Crystal & Space group & Theory & Bulk modulus [GPa] \\
\hline
ScTiRuO6 & #149 & r2SCAN+U & 186 \\
MgMn3O4 & P-43m & DFT-r2SCAN & 121 \\
InV2O4 & I41/amd & r2SCAN+U & 181 \\
LaMgGaTe4 & Ama2 & r2SCAN+rVV10 & 38 \\